First-principles data

GeC in P6_3/mmc | PBE+D3(BJ) | volume: 17.6 Å³ per atom